When solute V atoms in trinickel silicide [Pm$\bar{3}$m] (rich limits set by the pure elements or spontaneous vacancies, ignoring other compounds) is calculated with optB86b-vdW on r²SCAN geometries (remark: the same calculation in r2SCAN missed its lab check; this route is in doubt), the Q (V_Ni mechanism, equilibrium, Ni-rich, from the most stable site) is 3.95 eV and the equilibrium activation energy for diffusion by the Ni vacancy mechanism, relative to its most stable site (Si-rich limit) is 1.81 eV.

When an O atom (neighbours Ga at 1.86 Å (which has 4 O), Ga at 1.89 Å (5 O), In at 2.10 Å (5 O); 2.72 Å from the defect) at an O vacancy (charge 0; the missing O was bonded to 2 Ga; nearest metals Ga at 1.6 Å, Ga at 1.7 Å, Ga at 2.6 Å, In at 3.3 Å and In at 3.5 Å) in amorphous In-Ga oxide (In:Ga = 1:2) (1 eV broadening, energy scale calibrated to ZnO's measured peak) is calculated with LAK with a full core hole on r²SCAN geometries (remark: such values missed their lab check; a learned potential made the glass), the X-ray absorption onset E$_{onset}$ at the O K edge (0.25 Mb criterion) is 532.41 eV, the centroid energy of the O K-edge absorption spectrum between 528 and 548 eV is 538.91 eV, the 1st peak energy in O K-XANES (of 3 peaks) is 534.4 eV, the energy of the 2nd of 3 maxima in the oxygen K-edge X-ray absorption spectrum is 538.8 eV and the oxygen K-edge NEXAFS peak position (3rd peak out of 3) is 546.4 eV.